Computed values

compound, space group, functional, result
Cd₃Li₂Te₄, P4̄3m, "at 0 K, r2SCAN+rVV10", largest linear electro-optic coefficient at constant strain 4.43 pm/V; constant-strain EO figure of merit n³r in the most favorable direction 72.8 pm/V; max. n³r^S/ε (ε parallel to the field) 7.58 pm/V
InPS₄, I4̄, "at 0 K, r2SCAN", largest linear electro-optic coefficient at constant strain 6.56 pm/V; max. n³r^S/ε (ε parallel to the field) 9.25 pm/V; constant-strain EO figure of merit n³r in the most favorable direction 75.7 pm/V
ZnAgPSe₄, I4̄, "at 0 K, r2SCAN+rVV10", largest linear electro-optic coefficient at constant strain 7.16 pm/V; constant-strain EO figure of merit n³r in the most favorable direction 125.2 pm/V; max. n³r^S/ε (ε parallel to the field) 12.46 pm/V
Ca₁₀Se₃F₁₆, Pmm2, "at 0 K, r2SCAN", largest linear electro-optic coefficient at constant strain 34.31 pm/V; constant-strain EO figure of merit n³r in the most favorable direction 461.0 pm/V; max. n³r^S/ε (ε parallel to the field) 47.56 pm/V
ordered Sr₀.₂₅Ca₀.₇₅SbS₂F, P1, "at 0 K, r2SCAN", largest linear electro-optic coefficient at constant strain 29.08 pm/V; maximum n³r (clamped) 686.6 pm/V; max. n³r^S/ε (ε parallel to the field) 38.66 pm/V
VLiO₃, R3̄, "at 0 K, the Pockels tensor", largest linear electro-optic coefficient at constant strain 0.00 pm/V; n³r^S/ε in the optimum orientation (ε ∥ applied field) 0.00 pm/V; maximum n³r (clamped) 0.00 pm/V
KGeTaO₅, C2/c, "at 0 K, the Pockels tensor", largest linear electro-optic coefficient at constant strain 0.00 pm/V; max. n³r^S/ε (ε parallel to the field) 0.00 pm/V; constant-strain EO figure of merit n³r in the most favorable direction 0.0 pm/V
SbBrF₂, Pca2₁, "at 0 K, r2SCAN", largest linear electro-optic coefficient at constant strain 20.04 pm/V; maximum n³r (clamped) 153.1 pm/V; max. n³r^S/ε (ε parallel to the field) 20.51 pm/V
ordered Ba₀.₅Sr₀.₅YAlTiO₆, Cm, "at 0 K, r2SCAN", largest linear electro-optic coefficient at constant strain 23.21 pm/V; constant-strain EO figure of merit n³r in the most favorable direction 245.3 pm/V; max. n³r^S/ε (ε parallel to the field) 4.25 pm/V
SnCaSr₂BaSeS₄, P1, "at 0 K, r2SCAN+rVV10", largest linear electro-optic coefficient at constant strain 8.24 pm/V; constant-strain EO figure of merit n³r in the most favorable direction 113.2 pm/V; max. n³r^S/ε (ε parallel to the field) 8.48 pm/V
TbTeF, P2₁3, "at 0 K, r2SCAN", largest linear electro-optic coefficient at constant strain 6.00 pm/V; max. n³r^S/ε (ε parallel to the field) 6.19 pm/V; constant-strain EO figure of merit n³r in the most favorable direction 102.3 pm/V
orthorhombic LaP₅O₁₄, -, "at 0 K, the Pockels tensor", largest linear electro-optic coefficient at constant strain 0.00 pm/V; max. n³r^S/ε (ε parallel to the field) 0.00 pm/V; constant-strain EO figure of merit n³r in the most favorable direction 0.0 pm/V
TbPoF, P2₁3, "at 0 K, r2SCAN", largest linear electro-optic coefficient at constant strain 5.99 pm/V; max. n³r^S/ε (ε parallel to the field) 6.78 pm/V; constant-strain EO figure of merit n³r in the most favorable direction 132.6 pm/V
PrSb₃S₆, P2₁/m, "at 0 K, the Pockels tensor", largest linear electro-optic coefficient at constant strain 0.00 pm/V; n³r^S/ε in the optimum orientation (ε ∥ applied field) 0.00 pm/V; maximum n³r (clamped) 0.00 pm/V
Zn2HfTiN4, Pc, "at 0 K, r2SCAN", largest linear electro-optic coefficient at constant strain 3.42 pm/V; max. n³r^S/ε (ε parallel to the field) 4.33 pm/V; constant-strain EO figure of merit n³r in the most favorable direction 63.6 pm/V
Ta₂AgNaO₆, R3, "at 0 K, r2SCAN", largest linear electro-optic coefficient at constant strain 87.44 pm/V; constant-strain EO figure of merit n³r in the most favorable direction 1040.5 pm/V; max. n³r^S/ε (ε parallel to the field) 4.98 pm/V